Calculated properties

compound & symmetry & system & method & remark & result & observed \\
\hline
YRhSi & P4/nmm & - & HSE06 & - & lowest optical phonon at the zone centre (negative if imaginary) 131.2 cm⁻¹ & - \\
SnZrCl$_6$ & R-3 & +0.8% [0001] uniaxial strain & PET-MAD-S 1.6 (machine-learned potential) & - & energy relative to the unstrained cell 0.129 meV/atom; uniaxial stress, positive in tension 0.181 GPa & - \\
Pb$_2$GeSe$_2$Te & P3m1 & fixed Pb$_2$SnSe$_2$Te cell & HSE06 & without LO-TO splitting & highest zone-center phonon frequency 158 cm-1 & - \\
HgCd$_3$STe$_3$ & P3m1 & - & MACE-MPA-0 (machine-learned potential) & - & elastic constant C44 10.32 GPa; Poisson's ratio (Hill average) 0.344; longitudinal speed of sound in a polycrystal 2.996 km/s; transverse speed of sound in a polycrystal 1.459 km/s; elastic Debye temperature 150.4 K & - \\
WMoPt$_2$ & Pmmm & - & GGA-PBEsol & - & lowest optical phonon at the zone centre (negative if imaginary) 99.89 cm⁻¹; electron-phonon coupling constant λ 0.612; electrons' mean free path at 300 K 4.432 nm & - \\
Al$_2$CO & I-42d & -1% [100] uniaxial strain & GGA-PBEsol & - & energy relative to the unstrained cell 0.292 meV/atom; uniaxial stress, positive in tension -0.771 GPa & - \\
CsBaCO$_3$F & P-6m2 & - & GGA-PBEsol & - & volume 19.3 Å³/atom & - \\
Ba$_3$MgO$_4$ & Cmmm & - & GGA-PBEsol & - & hole mass (harmonic mean over directions) 0.824 m_e & - \\
cubic spinel Zn$_2$GeO$_4$ & - & - & r²SCAN & - & computed band gap 2.21 eV & Zn2GeO4 (R-3): band gap 4.68 eV \\
BaCuAg & Amm2 & - & optB88-vdW & - & computed band gap 0.00 eV & - \\
Hf$_3$TiP$_4$ & P3m1 & P = 7.5 GPa & r²SCAN & - & density of states within about 0.2 eV of the Fermi level 0.265 states/eV per atom & - \\
Cs2MgI4 & I4/mmm & - & r²SCAN & - & mean electron effective mass 0.47 m_e & - \\